{"compound": "amorphous SiO₂ with 4.1 OH/nm²", "system": "bis(cyclopentadienyl)ruthenium adsorbed, slab cell with a surface area of 1.45 nm²", "method": "r²SCAN+rVV10", "remark": "one patch of a glass that a learned potential made; the slab has a lower form", "shortest ruthenium–hydrogen distance, from the molecule to the surface [Å]": 2.59, "net Bader charge of the adsorbed molecule [e]": 0.10}